Computed values

Within HSE06, Ba7CuAl17Se32 (P1) is found to have a calculated band gap of 2.75 eV. Ti5W2O16 (C2/m, No. 12) was studied in r2SCAN+rVV10, where its shear modulus equals 60 GPa and its Young's modulus equals 153 GPa. Within r2SCAN, Ni3In2Sn (Pmma, No. 51) is found to have a formation energy of -0.24 eV per atom. LiGeSeS (P-1, No. 2) was studied in HSE06, where its volume equals 22.6 Å³ per atom. Cs2YSb4O12F (R-3, No. 148) was studied in r2SCAN+rVV10, where its volume equals 16.7 Å³ per atom. Within r2SCAN, (H3O)SbTe3O12 (R3m, No. 160) is found to have a net magnetic moment of 0.00 μB per atom. Within a search for surface states (r2SCAN), YAuO2 (R-3m, No. 166) is found to have a calculated part of the gap that surface states fill of 0.02 eV, a calculated reach of filled surface states into the gap of 0.02 eV and a calculated reach of empty surface states into the gap of 0.00 eV. Within r2SCAN, ZrAuIn (F-43m, No. 216) is found to have a net magnetic moment of 0.00 μB per atom.